DFT (r2SCAN) predicts that Hf4CN (No. 74) has an average volume of hafnium atoms by Bader partitioning of 17.2 Å³, an average volume of carbon atoms by Bader partitioning of 14.2 Å³ and an average volume of nitrogen atoms by Bader partitioning of 12.0 Å³.

DFT (r2SCAN) gives NiAu3Zn (No. 63) an average volume of nickel atoms by Bader partitioning of 11.2 Å³, an average volume of gold atoms by Bader partitioning of 18.2 Å³ and an average volume of zinc atoms by Bader partitioning of 10.5 Å³.

DFT (r2SCAN) predicts that U2Fe3Si5 (No. 72) has an average volume of uranium atoms by Bader partitioning of 19.2 Å³, an average volume of iron atoms by Bader partitioning of 12.7 Å³ and an average volume of silicon atoms by Bader partitioning of 14.7 Å³.

DFT (r2SCAN) gives TiNb14Ir (Cmmm) an average volume of titanium atoms by Bader partitioning of 11.6 Å³, an average volume of niobium atoms by Bader partitioning of 17.6 Å³ and an average volume of iridium atoms by Bader partitioning of 24.0 Å³.